First-principles data

Within optB88-vdW on rev-vdW-DF2 geometries, an ordered monolayer of the sulfonic acid C12H26O3S (R-SO3H → RSO3* + ½ H2, R = dodecyl) on bare W(110) surface (coverage 4.72 molecules nm⁻², 1 per surface cell) (remark: not checked against measurements) is found to have a reaction energy per molecule (from the uncoated surface and the gas, negative if favourable) of -3.93 eV.

Br adatom on Mo(110) precovered with 6.2 I atoms per nm² (periodic surface cell of 1.12 square nanometres) was studied in r2SCAN+rVV10//rev-vdW-DF2 (remark: the same calculation in rev-vdW-DF2 missed its lab check on clean surfaces), where its adsorption energy (negative if bound) equals -3.55 eV and its change in adsorption energy from the clean surface (positive if weaker) equals 0.69 eV.

The reaction Hf* + 4 Cl* + 2 pyridine(g) → Hf vacancy + HfCl4(py)2(g) (py = pyridine) at a top Hf atom (originally bonded to 4 O and 3 Cl) on Cl-terminated m-HfO₂(1̄11) (9.2 Cl nm⁻²) (in-plane supercell area: 1.31 nm2) was studied in ωB97M-V//r2SCAN+rVV10 (remark: not checked against measurements; includes the strain of a crowded layer; may include a rearrangement of the surface), where its overall reaction energy per atom removed equals -0.45 eV.

the reaction Ru(cyclo[CCHCHCHCHCH])(chd)* → Ru(chd)* + cyclo[CCHCHCHCHCH]* on Ru(0001) precovered with 7.5 CO per nm² (1.59 nm² cell, chd: 1,3-cyclohexadiene) was studied in rev-vdW-DF2 (remark: this method puts whole depositions too far uphill), where its reaction energy (each species adsorbed separately) equals 0.24 eV.

Within DFT-HSE06, polar orthorhombic (Pca21) Hf0.5Zr0.5O2 with Cr on 18.8% of the cation sites and compensating vacancies on 4.69% of the O sites (stress-free, one quasi-random Hf13Zr13Cr6O61 cell, single domain, axis 1 the long one and 3 along the polarization as counted from fluorite) (remark: not checked against measurements; uncertain, as one strain is very soft) is found to have a piezoelectric constant d33 of -7.8 pm/V, a piezoelectric constant d31 of -5.9 pm/V, a piezoelectric constant d32 of -0.9 pm/V, a piezoelectric constant d15 of -5.8 pm/V and a piezoelectric constant d24 of 3.1 pm/V.

SiCl4 adsorbed on Si(110) surface with each topmost Si atom capped by one hydrogen atom (1.25 nm² surface unit cell, gas-phase pressure of 10 Pa) was studied in transition-state theory on r2SCAN+rVV10 (remark: not checked against measurements), where its log10 of the equilibrium fractional coverage by the intact molecule, ignoring reactions (250 °C) equals -9.6.

substitutional N at the O site in amorphous In₂O₃ (at an O position whose bonds to In were 2.06, 2.08, 2.19 and 2.24 Å long before the defect was created) was studied in DD-PBE0 (remark: a learned potential made the glass; not checked against measurements, and a related check on crystals missed; a single hole may be bound too weakly; one site in one model), where its effective correlation energy U equals -0.38 eV.

gaseous ScCp2⁺ (singlet, cation of: bis(cyclopentadienyl)scandium) was studied in ωB97X-D3(BJ), where its shortest Sc-C distance (center to ligand) equals 2.385 Å, its longest Sc-C distance (center to ligand) equals 2.391 Å and its Cp-Sc-Cp angle equals 145 degrees.

Within ωB97M-V/SMD//B3LYP-D4 with 12 explicit outer waters, [Ru(NH₃)₄(OH)(H₂O)]⁺ dissolved in water (oct., spin mult. 1) is found to have a total intrinsic atomic orbital charge on the outer waters of -0.04 e.

A Ti_Cd center in cubic CdS (F4̄3m) was studied in r2SCAN with HSE06 band edges (remark: such peaks were too low in GaN; this method missed its lab check on levels), where its emission peak if radiative (hole capture at charge +1) equals 0.71 eV.

Within PBE0-D3(BJ), the gas-phase reaction AsMe2(iBu) → AsMe2 + iBu is found to have a As-C distance to the leaving ligand in the reactant of 1.974 Å, a total Wiberg-Mayer bond order to the leaving ligand of 0.95, a relaxed force constant of the bond that breaks of 235 N/m, a Bader charge on the leaving ligand in the reactant of -0.28 e and an electronic dissociation energy to unrelaxed fragments of 302 kJ/mol.

the gas-phase reaction [CaH2]2 → 2 CaH2 was studied in a collision-limit estimate on r2SCAN-D4//PBE0-D3(BJ) (remark: not checked against measurements), where its log10 of an upper bound on the high-pressure rate constant in s⁻¹ (200 °C) equals -8.2, its log10 of an upper bound on the high-pressure rate constant in s⁻¹ (300 °C) equals -3.7 and its log10 of an upper bound on the high-pressure rate constant in s⁻¹ (400 °C) equals -0.6.

interstitial F in amorphous In-Ga-Zn oxide (In:Ga:Zn = 3:2:1) (at a site where it rests at charge -1 as a fluoride ion, with F bonded to In at 2.11 Å, Zn at 2.23 Å, In at 2.28 Å, Zn at 2.37 Å, Fermi level at the conduction band minimum, against ½F2) was studied in HISS (remark: a learned potential made the glass; not checked against measurements; one site in one model), where its formation energy (charge -1) equals -3.27 eV.

O_i in a-In-Ga-O (In:Ga = 2:1) (at a site where it rests at charge 0 as a peroxide ion, with O bonded to Ga at 2.03 Å, In at 2.17 Å, In at 2.58 Å, and O bonded to Ga at 2.13 Å, In at 2.23 Å) was studied in HSE06 (relaxed in HSE06) (remark: a learned potential made the glass; not checked against measurements, and a related check on crystals missed; one site in one model), where its transition level below conduction band (0/-1) equals -0.22 eV, its transition level below conduction band (-1/-2) equals 1.22 eV, its transition level above valence band (0/-2) equals 2.05 eV, its transition level above valence band (0/-1) equals 2.77 eV and its transition level above valence band (-1/-2) equals 1.33 eV.

Within DFT-HSE06, a Pd_Si center in sinoite (Si₂ON₂) (each chemical potential set to the energy per atom of the pure element) (remark: a hybrid suits this metal reservoir poorly; not checked against measurements) is found to have a formation energy with Fermi level at valence band top (charge -3) of 20.15 eV and a formation energy with Fermi level at valence band top (charge -4) of 25.67 eV.

A C atom (bonded to H, 2 C and Mg; one of 8 alike) of intact adsorbed Mg(EtCp)2 on SiO₂(101) (α-cristobalite, single SiOH: 4.9 nm⁻²) (adsorption density 0.61 nm⁻²) was studied in r2SCAN+rVV10, where its bond length C-H equals 1.08 Å, its bond length C-C equals 1.41 Å, its bond length C-Mg equals 2.48 Å and its height above the adsorbate-free surface's top heavy atom equals 3.4 Å.

Within optB88-vdW//rev-vdW-DF2, Al(CH₃CH(CH₂)CH₃)2(Me-AMD) adsorbed on the Al/Ir-terminated IrAl(110) surface (Me-amd: N,N'-dimethylacetamidinate) (remark: the same calculation in rev-vdW-DF2 missed its lab check) is found to have an adsorption energy (negative if bound) of -2.39 eV and a formation energy (against Al(s), CH4(g), NH3(g) and H2(g)) of 5.71 eV.

tetragonal Mo5Si3 (I4/mcm) ((101) top surface, current along [11-1], single crystal with fully diffuse surfaces) was studied in r2SCAN + a Boltzmann size-effect model (remark: not checked against measurements; its bulk resistivity comes from a calculation that missed its lab check), where its square-wire resistivity at 295 K (5 nm wide) equals 65.2 μΩ cm, its square-wire resistivity at 295 K (10 nm wide) equals 52.6 μΩ cm and its square-wire resistivity at 295 K (20 nm wide) equals 46.3 μΩ cm.

O at the Σ5 (210)[001] symmetric tilt grain boundary in fcc Ir (one solute atom per 0.83 nm²) was studied in DFT-PBEsol (remark: only its sign in r2SCAN was checked against measurements; a lower, rearranged form isn't counted; the fracture surfaces are metastable), where its Rice-Wang change in the work of separation per solute atom (negative if embrittling) (solute left where the cleavage finds it) equals -2.79 eV.

Within HSE06 on r2SCAN+rVV10 geometries, vacancy-compensated Ca-doped Pca2₁ Hf₀.₅Zr₀.₅O₂, Ca on 3.12% of cation sites and vacancies on 1.56% of O sites ((001) growth plane, +1% biaxial strain, disorder represented by a single quasi-random Zr₁₆Hf₁₅CaO₆₃ supercell) (remark: not checked against measurements) is found to have a theoretical band gap (counting any defect levels) of 5.08 eV.

Within rev-vdW-DF2 on r2SCAN+rVV10 geometries, one Kr atom in amorphous SiO2 with one OH group to six Si (modelled as Si36O75H6) (at one cell's lowest site, centred 3 Å from the nearest atom of the undisturbed glass, closest contact Kr to O 3.15 Å) (remark: not checked against measurements; the glass is a bond-switching model) is found to have a solution energy (from the free gas, negative if bound) of -0.16 eV.

vacancy-compensated Dy-doped Pca2₁ ZrO₂, Dy on 6.25% of cation sites and vacancies on 1.56% of O sites (unstressed, one Zr₃₀Dy₂O₆₃ SQS, uniform polarization inversion, polar → tetragonal → reversed polar) was studied in r2SCAN+rVV10 (remark: this method missed its lab check; real films switch at far lower fields), where its intrinsic coercive field from the path's steepest slope (forward) equals 7.5 MV/cm and its intrinsic coercive field from the path's steepest slope (backward) equals 5.4 MV/cm.

the aqueous half-reaction [Co(HO2)(H2O)5]²⁺ + e⁻ ⇌ [Co(HO2)(H2O)5]⁺ (ligand, in any protonation state: peroxide) was studied in ωB97M-V/SMD//B3LYP-D4 with 12 explicit outer waters (remark: the method's mean absolute error on like measurements is 0.19 V; a ligand is largely a radical, so the oxidation state is only formal), where its standard reduction potential vs SHE equals 1.13 V.

Within a mean-field microkinetic model on rev-vdW-DF2 (worse than guessing on published processes), thermal ALD of PtSi on Si-terminated PtSi(011) (axes b < a < c) from Pt(acac)2, then Si2Cl6, then H2 (doses: 10 Pa for 2 s then 100 Pa for 10 s then 100 Pa for 10 s, with 5 s purges, acac: acetylacetonate) (remark: this model missed its lab check; the model has no sink for the precursor's carbon, so any that stays limits growth; saturation is unsure, as dense layers rebuild the surface; no growth of PtSi, with solid SiO2 favoured; that may be false, as this functional puts deposition too far uphill; not yet steady; deposition starts late, within 200 more cycles) is found to have a net Pt growth per cycle (300 °C) of 0.0056 atoms/nm² and a net Si growth per cycle (300 °C) of 0.00 atoms/nm².